Calculated properties

zinc(II) oxide, P at the O position (P_O), charge state q = 0, spin S = 1/2 by DFT (PBEsol) (remark: sensitive to a small gap between the defect's levels) => force constant k of the P–Zn stretch (3 nearest Zn atoms) 7.8 eV/Å², P–Zn stretching force constant for the 4th nearest Zn atom 6.2 eV/Å²
gaseous Ta(O)H(OiPr)2⁻, doublet, anion of: hydridodiisopropoxooxotantalum by ωB97X-D3(BJ) (remark: the ion is at best metastable) => zero-point vibrational energy 5.568 eV
amorphous In-Ga-Zn oxide (In:Ga:Zn = 1:3:2), O atom (bonded to 1 In and 2 Ga at 1.84 to 2.12 Å), defect-free, quenched sample 5 by LAK on r2SCAN geometries (remark: such values missed their lab check; a learned potential made the glass) => ¹⁷O quadrupole coupling constant (C_Q) 5.75 MHz
gas-phase ion-pair formation e⁻ + Hf(EtCp)(NMe2)3 → Hf(EtCp)(NMe2)2⁺ (rearranged) + NMe2⁻ + e⁻ by PBE0-D3(BJ)//ωB97X-D3(BJ) (remark: not checked against measurements) => thermochemical reaction threshold ΔE(0 K) 8.19 eV
an O vacancy in amorphous In2O3, 180-atom sample no. 1, Fermi level at the conduction band minimum, against ½O2 by hybrid DFT (HSE06) (remark: a learned potential made the glass; not checked against measurements; corrected for the glass's own relaxation; a lower path may be missing) => sum of the lowest formation energy and the long-range migration barrier, charge +2 1.92 eV
an isolated pair of neutral S and Ag atoms, lowest electronic state found, relative to the separate atoms by scalar-relativistic r2SCAN (remark: not checked against measurements) => V(r = 2 Å) -1.877 eV, V(r = 2.2 Å) -2.418 eV
t-phase (P42/nmc) ZrO₂ with Al and Gd dopants on 3.12% and 3.12% of the cation sites and compensating vacancies on 1.56% of the O sublattice, relaxed lattice parameters and positions (zero stress), one Zr₃₀AlGdO₆₃ SQS, no configurational averaging by r2SCAN+rVV10 (remark: this method missed its lab check) => average clamped static dielectric constant 41.9, minimum principal value of the static relative permittivity tensor at fixed strain 19.8, middle principal static relative permittivity at fixed strain 50.1, largest principal low-frequency dielectric constant, clamped (fixed strain) 55.9
the gas-phase reaction WCl5(NCO) → WCl5 + NCO by PBE0-D3(BJ) => d(W-N) to the leaving ligand in the reactant 1.925 angstrom, total Wiberg-Mayer bond index to the leaving ligand 0.93, relaxed force constant of the dissociating bond 367 N/m, atoms-in-molecules (AIM) charge on the leaving ligand in the reactant -0.45 e, electronic bond dissociation energy without fragment relaxation 368 kJ/mol
neutral Co atom interacting with a neutral Rb atom in vacuum, lowest electronic state found, interaction energy divided by the bare nuclear Coulomb repulsion by scalar-relativistic r2SCAN (remark: not checked against measurements; r2SCAN's free Co atom has a configuration that isn't the lowest in CCSD(T)) => screening function at an interatomic distance of 1.5 Å 0.00103, screening function at an interatomic distance of 1.6 Å 0.000696, screening function at an interatomic distance of 1.8 Å 0.000269, screening function at an interatomic distance of 2 Å 7.24e-05, screening function at an interatomic distance of 2.2 Å -4.75e-05, screening function at an interatomic distance of 2.4 Å -0.000138
copper dialuminide (I4/mcm, no. 140), C interstitial migration, along [001], the fastest diffusion direction, p(CH₄) = p(H₂) = 1 bar, assuming a dilute solution and no compound formation by PBEsol + harmonic transition-state theory on rescaled r2SCAN geometries and vibrations (remark: not checked against measurements) => log₁₀ of the permeability Φ (atoms m⁻¹ s⁻¹) at 100 °C -12.3, log₁₀ of the permeability Φ (atoms m⁻¹ s⁻¹) at 400 °C 5.7, log₁₀ of the permeability Φ (atoms m⁻¹ s⁻¹) at 800 °C 14.3
dissociation of adsorbed Ir(cyclo[CCHCHCHCH])(C₂H₄)₂ into Ir(C₂H₄)₂* and cyclo[CCHCHCHCH]* on Ir(211) by harmonic transition-state theory on optB88-vdW//rev-vdW-DF2 (remark: the same calculation in rev-vdW-DF2 missed its lab check on barriers; the barrier may be too low, as DFT didn't follow the whole path) => log10(k_f/s⁻¹) at 200 °C 5.7, log10(k_f/s⁻¹) at 300 °C 6.8, log10(k_f/s⁻¹) at 400 °C 7.7, log10 of the backward rate constant in site⁻¹ s⁻¹ at 300 °C and unit coverages 7.5
F⁺ fragment ion production via e⁻ + (CF₃)₂CHOH → CF₃CH(CF₂)OH + F⁺ + 2e⁻ in the gas phase, parent molecule: hexafluoroisopropanol by B2GP-PLYP-D3(BJ)//ωB97X-D3(BJ) (remark: this method's mean absolute error is over its lab check's limit) => thermochemical reaction threshold ΔE(0 K) 22.58 eV